{"compound": "α-cristobalite SiO2(101) with a single-silanol surface concentration of 4.9 × 10¹⁴ cm⁻²", "system": "reaction O-W(NtBu)2(NMe2)* + NH2 → O-W(NtBu)2(NMeCH2)* + NH3 (hydrogen abstraction by a radical; following O-H* + W(NtBu)2(NMe2)2 → O-W(NtBu)2(NMe2)* + HNMe2; the grafted W is bonded to one O of the surface), simulation cell of area 1.63 nm²", "method": "RPBE//r²SCAN+rVV10", "remark": "not checked against measurements; no other adsorption site was searched", "reactant adsorption energy (negative if bound) [eV]": 0.07}